First-principles data

Ru2MnSc3 (P4/mmm) by PBEsol+DMFT -> largest lasting moment of a d shell in the paramagnet 3.203 μB, largest instantaneous moment of a d shell 3.403 μB
Fe2GdB2 (I4/mmm), (101)-oriented surface, 13.4 Å thick by PBEsol+DMFT -> largest lasting moment of a d shell in the paramagnet 1.106 μB, largest instantaneous moment of a d shell 1.957 μB, mass enhancement of the quasiparticles 2.090
Ga8Mn4MoTa11C8 (P3m1) by PBEsol+DMFT -> largest lasting moment of a d shell in the paramagnet 0.879 μB, largest instantaneous moment of a d shell 2.072 μB
Mn3Si4 (I4/mmm), Ge substituting for Si (next to 8 Mn and 6 Si), 1 in 20 by PBEsol+DMFT -> largest lasting moment of a d shell in the paramagnet 0.503 μB, largest instantaneous moment of a d shell 1.875 μB
Ni3Ru7 (P-6m2) by PBEsol+DMFT -> largest lasting moment of a d shell in the paramagnet 0.392 μB, largest instantaneous moment of a d shell 1.581 μB
TiScO (P4/nmm), (110)-oriented surface, 8.9 Å thick by PBEsol+DMFT -> largest lasting moment of a d shell in the paramagnet 0.339 μB, largest instantaneous moment of a d shell 1.673 μB, mass enhancement of the quasiparticles 1.191
Pt4CoFe3 (P4/mmm), (110)-oriented surface, 5.7 Å thick by PBEsol+DMFT -> largest lasting moment of a d shell in the paramagnet 2.950 μB, largest instantaneous moment of a d shell 3.068 μB
LiCrGe2O6 (C2/c), (001) surface, 10.2 Å film by PBEsol+DMFT -> largest lasting moment of a d shell in the paramagnet 2.926 μB, largest instantaneous moment of a d shell 3.051 μB
FeCrNb4B4 (P4/m) by PBEsol+DMFT -> largest lasting moment of a d shell in the paramagnet 1.475 μB, largest instantaneous moment of a d shell 2.114 μB
Ni2PO5 (Fddd), arsenic substitutional on phosphorus, on 1 of 4 sublattice sites by PBEsol+DMFT -> largest lasting moment of a d shell in the paramagnet 1.517 μB, largest instantaneous moment of a d shell 1.705 μB
CrWCN (P3m1), S substituting for N, 1 in 9 by PBEsol+DMFT -> largest lasting moment of a d shell in the paramagnet 0.377 μB, largest instantaneous moment of a d shell 1.990 μB
ZnNi5P (P4/mmm) by PBEsol+DMFT -> largest lasting moment of a d shell in the paramagnet 0.174 μB, largest instantaneous moment of a d shell 0.976 μB
SrRuO3 (I4/mcm), Zr substituting for Sr, 1 in 8 by PBEsol+DMFT -> largest lasting moment of a d shell in the paramagnet 1.048 μB, largest instantaneous moment of a d shell 1.741 μB
Fe2IrRh6 (C2/m) by PBEsol+DMFT -> largest lasting moment of a d shell in the paramagnet 2.339 μB, largest instantaneous moment of a d shell 2.720 μB
iron pernitride (FeN2) (Pnnm) by PBEsol+DMFT -> largest lasting moment of a d shell in the paramagnet 0.789 μB, largest instantaneous moment of a d shell 1.764 μB, mass enhancement of the quasiparticles 2.000
VCs2F6 (Fm-3m), chromium substitutional on vanadium, on 1 of 4 sublattice sites by PBEsol+DMFT -> largest lasting moment of a d shell in the paramagnet 2.913 μB, largest instantaneous moment of a d shell 3.033 μB